Computed values

YAu2O4 [C2/c] by r2SCAN meta-GGA => mean atomic volume 12.9 Å³ per atom